Simulation summary

C1 Hf5 N5 Zr1 [Cm] by DFT-r2SCAN -> mean atomic volume 11.7 Å³/atom
Ga1 In2 N6 Sc3 [Pm] by DFT-PBEsol -> mean atomic volume 11.3 Å³/atom